With GGA-PBEsol, we obtain for MnAl6Ge2 (space group P-62m) a compression modulus of 94 GPa.

With GGA-PBEsol, we obtain for YCu2Al3 (space group P6/mmm) (remark: without LO-TO splitting) a highest-frequency Γ mode without LO–TO splitting of 472 1/cm.

With HSE, we obtain for Gd3S2F4 (space group I4/mmm) a density of electronic states g(E) within roughly 0.2 eV on either side of the Fermi level of 0.163 states/eV per atom, a spin polarization around the Fermi energy of 54.64 % and a maximum local spin moment of 7.030 Bohr magnetons.

Calculations on Lu2ScAuO6 (space group P-1) with HSE yield a computed direct gap E_g,dir of 3.651 eV and an optical transition energy (median) of 9.462 eV.

Calculations on In3GaP3Sb (space group Cm) (+3% uniaxial strain along [010], other dimensions held) with GGA-PBEsol yield an E_strained − E_unstrained of 7.156 meV atom⁻¹ and a σ (uniaxial, tension positive) of 2.916 GPa.

With PBE0, we obtain for Cu2HgSiSSe3 (space group Cm) a computed bandgap of 1.7 eV.

Calculations on Cs2AuRhF6 (space group Fm-3m) with DD-r²SCANH yield a computed direct gap E_g,dir of 3.955 eV and an optical transition energy (median) of 11.68 eV.

With MACE-MPA-0 (machine-learned potential), we obtain for MnGa2Al6 (space group P-62m) a compression modulus of 78 GPa.

With GGA-PBEsol, we obtain for orthorhombic dichromium boride (under uniaxial strain of +4.5% in the [100] direction, other dimensions fixed) (remark: doubtful: the average over energy may be far from the value at the Fermi level itself, and can even change the other way) a density of electronic states g(E) within roughly 0.4 eV on either side of the Fermi level of 0.845 states/eV per atom.

Calculations on Y5SiS4 (space group I4/m) with PET-OMAD-S (machine-learned potential) yield a second-order elastic constant C44 of 28.67 GPa, a Voigt-Reuss-Hill Poisson ratio ν_VRH of 0.277, a polycrystalline longitudinal sound velocity of 5.652 km/s, a polycrystalline transverse sound velocity of 3.141 km/s and a Θ_D (elastic) of 376.6 K.

With LAK, we obtain for ZrSiO4 (space group R-3m) a computed direct gap E_g,dir of 2.008 eV.

With GGA-PBEsol, we obtain for Ni12AlBi3 (space group P4/mmm) an average volume per atom of 13 Å³/atom.

With GGA-PBEsol, we obtain for ScZrFeGe2 (space group C2/m) a Θ_D (elastic) of 442.2 K.

With r²SCAN, we obtain for Sc2VAlO6 (space group R3) a total magnetic moment per atom of 0.2 Bohr magnetons per atom.

With PET-OMat-S (machine-learned potential), we obtain for Ag2FeSnS4 (space group Fmm2) an E_f of -0.3 eV atom⁻¹. Experimentally, Ag2FeSnS4 (phase not stated) has a formation enthalpy of -330.18 kJ/mol (298 K, from EMF temperature dependence, 298-411 K).

With PET-OMAD-S (machine-learned potential), we obtain for Pb2SeTe (space group Imma) an E_f of -0.4 eV atom⁻¹.